Computed values

formula & space group & case & method & remark & result \\
\hline
Ga$_2$Zn$_2$O$_5$ & R3m & T = 600 K & r2SCAN meta-GGA & - & phonon thermal conductivity 4.9 W/m-K; isotopically pure lattice thermal conductivity 5.0 W/m-K; polycrystalline lattice thermal conductivity (100 nm grain size) 4.0 W/m-K; phonon thermal diffusivity 1.4 mm²/s; volumetric heat capacity at constant volume 3.53 MJ/(m³ K); anharmonic phonon linewidth as a percentage of phonon frequency (weighted by heat capacity) 6.7 \\
L12 TaIr3 & Pm-3m & - & r2SCAN meta-GGA & - & rms vibrational amplitude of tantalum along a single axis at T = 0 K 0.026 Å; rms vibrational amplitude of iridium along a single axis at T = 0 K 0.025 Å \\
vanadium monotelluride & P4/nmm & - & r2SCAN+rVV10 & may be too low, without LO-TO splitting & phonon cut-off frequency ν$_{max}$ 301 cm⁻¹ \\
rhombohedral BCl2KO3Zn2 & R32 & - & r2SCAN meta-GGA & - & V/N 21 A^3/atom \\